monoclinic AuSbO₄ (No. 15) | r2SCAN meta-GGA (remark: without LO-TO splitting) | highest optical phonon frequency at Γ 706 cm^-1
monoclinic Sc₅Nb₂O₁₂ (No. 12), -1.5% biaxial strain in the (100) plane, other dimensions held | r2SCAN meta-GGA (remark: without LO-TO splitting) | highest optical phonon frequency at Γ 817 cm^-1
tetragonal La₃AuGa₂ (No. 123), -1.5% biaxial strain in the (001) plane | PET-OMat-S (machine-learned potential) (remark: without LO-TO splitting) | highest optical phonon frequency at Γ 133 cm^-1
monoclinic WVGe₂Si₂ (No. 8) | SevenNet-0 (machine-learned potential) (remark: without LO-TO splitting) | highest optical phonon frequency at Γ 329 cm^-1